[HISS] As dangling bond (backed by two Ga and one As) with added NH2 near the interface of Al2O3 on As-terminated GaAs(001), interface 2: GaAs(001)/Al2O3, lower GaAs face, As termination, 1.2 Å into GaAs (remark: one site in one model; shallow levels aren't counted; a lower structure may be missing; the passivant also bonds to other atoms): lowest-energy charge state with the Fermi level at the GaAs valence band edge = 0.00 e, thermodynamically stable charge state at E_F = E_CBM in GaAs = -2 e